Computed values

LaZrNi2Ge2 (P-3m1), (11-20) surface, 6.3 Å film | HISS | computed E_gap: 0.0 eV
La5YIn6 (C2/m), neutral missing La atom (VLa) (site 1 of 3), 24-atom cell, from the pure elements | r2SCAN+SOC (remark: doubtful: it includes the strain energy of another functional's geometry) | E_f: 2.0 eV
C15 NbCo2 (Fd-3m), Lu substituting for Nb, 1 in 8 | DFT (PBEsol) | substitution energy E_sub: 0.1 eV
HfCuZn (P-6m2), (11-20) surface, 10.7 Å film | r2SCAN meta-GGA | DOS near E_F (about ±0.2 eV): 0.748 states/eV per atom